First-principles data

MACE-MPA-0 (machine-learned potential) predicts that neutral Au on the Cr site (AuCr) in CrAu7 [No. 225] (32-atom cell, Cr-rich) has a formation energy of -0.62 eV.

DFT (PBEsol) gives a neutral vacant O site (VO) in Sr2TiNbO6 [No. 225] (30-atom cell, from the pure elements) a formation energy of 6.36 eV.

MACE-MPA-0 (machine-learned potential) gives a neutral La vacancy in L12 LaSn3 [Pm-3m] (32-atom cell, La-rich) a formation energy of 2.76 eV.

PBE+D3 predicts that a neutral vacant Si site (VSi) (site 6 of 6) in Ge3Si3C [No. 8] (28-atom cell, from the pure elements) (remark: doubtful: it includes the strain energy of another functional's geometry) has a formation energy of 1.61 eV.

DFT (PBEsol) gives the neutral Li interstitial (Li_i) in NaOH [No. 57] (24-atom cell, from the pure elements) a formation energy of 1.15 eV.

DFT (PBEsol) predicts that a neutral vacant Al site (VAl) in RuCuAl4 [No. 97] (24-atom cell, from the pure elements) has a formation energy of 1.75 eV.

PET-OMAD-S (machine-learned potential) gives a neutral Se-on-Te antisite in PtSeTe [P3m1] (27-atom cell, from the pure elements) a formation energy of 0.01 eV.

DFT (PBEsol) gives a neutral Mo-on-W antisite in WMoSi4 [Cmme] (36-atom cell, from the pure elements) a formation energy of -0.47 eV.

MACE-MPA-0 (machine-learned potential) gives a neutral As vacancy (5-fold site) in TaAs2 [C2/m] (under -0.8% of biaxial strain in the (010) plane, 36-atom cell, As-rich) a formation energy of 2.54 eV.

PET-OMat-S (machine-learned potential) predicts that a neutral vacant vanadium site (Va_V) in ScV4N5 [No. 123] (30-atom cell, from the pure elements) has a formation energy of 3.25 eV.

MACE-MPA-0+D3(BJ) (machine-learned potential) predicts that a neutral vacant S site (VS) in WMoS2Te2 [No. 187] (24-atom cell, from the pure elements) has a formation energy of 3.70 eV.

DFT (PBEsol) gives the neutral N interstitial (N_i) in HfTiMo2Si4 [No. 6] (32-atom cell, from the pure elements) a formation energy of 0.20 eV.